Calculated properties

Task: estimate the PBE+D3(BJ) result for NbWV2S8 [P-6m2] (no spin).
Answer: cell parameter a 3.179 angstrom, cell parameter along the c axis 23.54 angstrom, crystallographic density Dx 5.117 g/cm^3 and average nearest-neighbor distance ⟨dNN⟩ 2.387 angstrom

Task: estimate the r2SCAN result for zincblende aluminum monophosphide (+1.6% uniaxial strain along [110]).
Answer: softest optical mode frequency at q = 0 (negative if unstable) 432.5 cm⁻¹, mean high-frequency relative permittivity 7.340 and orientationally averaged refractive index in the long-wavelength limit 2.709
Measurements on unstrained AlP (zincblende, F-43m) find an electronic permittivity of 7.6 (300 K) and a refractive index of 3 (300 K).

Q: What does PBE give for TaVS5 [I4mm] (at 2 GPa)?
A: The cell parameter a is 6.308 angstrom, the cell parameter along the c axis is 10.84 angstrom, the crystallographic density Dx is 3.020 g/cm^3, the average nearest-neighbor distance ⟨dNN⟩ is 2.214 angstrom, the d_min(V–first shell) is 2.156 angstrom and the longest V–X distance (X = first-shell neighbor) is 2.236 angstrom.

Q: What does MACE-MPA-0 (machine-learned potential) give for PtPd2NiSi4 [Pm]?
A: The mean atomic volume is 14 Å³/atom.